bilayer of H-MoSTe (S-Mo-Te from the bottom) on H-MoSTe (Te-Mo-S from the bottom) in AbA CbC stacking, sites lettered from the bottom, anions in capitals | rev-vdW-DF2 (remark: not checked against measurements; sensitive to the choice of valence shells) | total energy relative to the AbA BaB configuration -10.38 meV per unit cell | spacing of the atomic planes bounding the van der Waals gap 2.861 Å
an antiparallel bilayer of H-WTe2 in AbA CbC stacking, sites lettered from the bottom, anions in capitals | optB86b-vdW (remark: not checked against measurements; sensitive to the choice of valence shells) | total energy relative to the AbA BaB configuration 47.54 meV per unit cell | spacing of the atomic planes bounding the van der Waals gap 3.644 Å
a bilayer of H-WSeTe (Se-W-Te from the bottom) in AbA AcA stacking, sites lettered from the bottom, anions in capitals | HSE06-D3(BJ) on r2SCAN+rVV10 geometries (remark: not checked against measurements; sensitive to the layer spacing, which this method didn't relax) | total energy relative to the AbA BaB configuration 166.56 meV per unit cell